hybrid DFT (HSE06) predicts that the hafnium-vacancy pair (HfAl–VAl) in theta-aluminum(III) oxide (charge +1, spin 3/2, on the Al site with 4 O at a mean 1.77 Å and the Al site with 4 O at a mean 1.77 Å, about Cs symmetry, nucleus: Al with 6 O at 1.81 to 2.01 Å, 3.51 Å from the atom with the most spin) (remark: the ground state is unsure; the isotropic part lacks core polarization) has a ²⁷Al principal hyperfine constant Aii (smallest in magnitude) of -6.43 MHz, a ²⁷Al principal hyperfine constant Aii (middle in magnitude) of -7.66 MHz and a largest-magnitude principal value of the ²⁷Al hyperfine tensor of -8.17 MHz.
hybrid DFT (HSE06) gives the yttrium-nitrogen pair (Y_Al–Nᵢ) in AlN (aluminium nitride) (charge 0, spin 1/2, about Cs symmetry, nucleus: Al with 4 N at 1.90 to 1.92 Å, 2.96 Å from the atom with the most spin) (remark: the isotropic part lacks core polarization) a ²⁷Al principal hyperfine constant Aii (smallest in magnitude) of -1.61 MHz, a ²⁷Al principal hyperfine constant Aii (middle in magnitude) of -2.59 MHz and a largest-magnitude principal value of the ²⁷Al hyperfine tensor of -3.29 MHz.